Simulation summary

Ba4Cu12Rb6Se13 (Im-3) was studied in r2SCAN+rVV10, where its ⟨V_Bader⟩(Rb) equals 28.3 Å^3, its ⟨V_Bader⟩(Ba) equals 27.0 Å^3, its ⟨V_Bader⟩(Cu) equals 13.8 Å^3 and its ⟨V_Bader⟩(Se) equals 33.4 Å^3. NbRh6Zn5 (Cmmm) was studied in r²SCAN, where its ⟨V_Bader⟩(Nb) equals 11.8 Å^3, its ⟨V_Bader⟩(Rh) equals 16.5 Å^3 and its ⟨V_Bader⟩(Zn) equals 10.7 Å^3. Within r2SCAN+rVV10, Sr2YbAsCl3 (P4/mmm) is found to have a ⟨V_Bader⟩(Sr) of 18.8 Å^3, a ⟨V_Bader⟩(Yb) of 18.7 Å^3, a ⟨V_Bader⟩(As) of 41.9 Å^3 and a ⟨V_Bader⟩(Cl) of 35.6 Å^3. Within r²SCAN, In3Ir2Sr3 (Cmcm) is found to have a ⟨V_Bader⟩(Sr) of 20.9 Å^3, a ⟨V_Bader⟩(Ir) of 32.9 Å^3 and a ⟨V_Bader⟩(In) of 29.9 Å^3.